Mg5Zr3 (#139) was studied in MACE-MPA-0 (machine-learned potential), where its elastic tensor component C44 equals 63.68 GPa and its ν (Hill average) equals 0.280.
Ir2Si (#225) was studied in MACE-MPA-0 (machine-learned potential), where its lowest Γ-point phonon frequency excluding acoustic modes (imaginary reported as negative) equals 139.7 1/cm.
Within GLLB-SC, CdAs2 (I4122) (+1.6% biaxial strain in the (100) plane) is found to have a computed VBM–CBM gap of 0.3 eV. Experimentally, unstrained CdAs2 (tetragonal, I4122) has a band gap of 1.0 eV.
TaNi2B4 (#71) (at 4.5 gigapascals) was studied in hybrid DFT (HSE06), where its V/N equals 8 A^3/atom.
LaCrSi (P4/nmm) was studied in BLYP, where its net magnetic moment μ equals 0.8 μ_B/atom.
Pb2YSbO6 (#225) (in the Ba2YSbO6 lattice) was studied in GW (G₀W₀@r2SCAN), where its lowest photon energy hν with α ≥ 10 μm⁻¹ equals 3.808 eV, its reflectance (589 nm) equals 17.96 %, its n at 589 nm equals 2.471, its extinction coefficient at 589 nm equals 0.000, its n at 193 nm equals 2.019 and its extinction coefficient at 193 nm equals 1.813.
Within rev-vdW-DF2, CrSCl (#59) (+1% equibiaxial strain in (001)) is found to have a largest local spin magnetic moment μ_spin of 2.895 μ_B, a magnetocrystalline anisotropy energy (MAE, easy axis positive) of -0.003 meV/atom, a magnetocrystalline anisotropy energy per unit volume (positive values favor an easy axis) of -0.028 MJ/m³, an orbital contribution to the magnetic moment of the most magnetic element of -0.022 μ_B, an energy relative to the unstrained structure of 1.648 meV/atom and an average of the two in-plane principal stresses (tension taken as positive) of 1.445 GPa.
Within hybrid DFT (HSE06), CoRh3P4S4 (#146) is found to have a computed lowest direct band-gap energy E_dir of 2.385 eV and a directional harmonic mean hole mass ⟨1/m_h*⟩⁻¹ of 0.398 m0.
BaIn2O4 (#139) was studied in rev-vdW-DF2, where its ΔE_f equals -2.0 eV atom⁻¹.
tetrataenite (NiFe) (shear strain of +6.75% between the [001] and [110] directions) was studied in DFT (PBEsol), where its mean nearest-neighbour (NN) spacing equals 2.399 angstrom, its shortest bond length from Ni to its first coordination sphere equals 2.399 angstrom and its longest Ni–X distance (X = first-shell neighbor) equals 2.566 angstrom.
W2Fe3Si (#194) (up-up-down magnetic order) was studied in WC, where its net magnetic moment μ equals 0.1 μ_B/atom.
LiBa2AgP2 (#187) was studied in AM05, where its incompressibility equals 49 GPa.
Hf5ZrRh4 (#123) was studied in optB88-vdW, where its density of states within about 0.2 eV of the Fermi energy equals 0.780 states/eV per atom.
LiHfPtGa (F-43m) was studied in hybrid DFT (HSE06), where its V/N equals 15 A^3/atom.
CrRhTe (#63) (at 4 gigapascals) was studied in r2SCAN+D3(BJ), where its incompressibility equals 89 GPa.
Within MACE-MPA-0 (machine-learned potential), V2AlB2 (Cmmm) is found to have an incompressibility of 249 GPa.
Co2Pd2Cu3 (#44) (ε_[100] = +2%, uniaxial) was studied in hybrid DFT (HSE06), where its computed VBM–CBM gap equals 0.0 eV.
NiAs-type ScTe (-0.5% equibiaxial strain in (10-10)) was studied in SevenNet-0 (machine-learned potential), where its V/N equals 26 A^3/atom.
Within MN12-SX, Hf2NbSe2Te4 (#156) (+4.5% equibiaxial strain in (0001), other strain components zero) is found to have a density of states within about 0.2 eV of the Fermi energy of 0.200 states/eV per atom.
Within MACE-MPA-0 (machine-learned potential), In2BiTe (#166) is found to have a lowest Γ-point phonon frequency excluding acoustic modes (imaginary reported as negative) of 47.50 1/cm.
MgV2O5 (#63) (at 6 gigapascals) was studied in hybrid DFT (HSE06), where its net magnetic moment μ equals 0.2 μ_B/atom.
Within DFT (PBEsol), MgSc2SiO6 (#148) is found to have a lowest Γ-point phonon frequency excluding acoustic modes (imaginary reported as negative) of 217.7 1/cm, an average high-frequency dielectric constant of 4.268, a static refractive index n(0) averaged over directions of 2.066 and a Δn (n_e − n_o) of -0.090.
IrAl2 (#225) (ε_[111] = +1%, uniaxial) was studied in DFT (LDA), where its V/N equals 16 A^3/atom.
Within r2SCAN+D3(BJ), Pt5S8Se2 (#164) is found to have a ΔE_f of -0.5 eV atom⁻¹.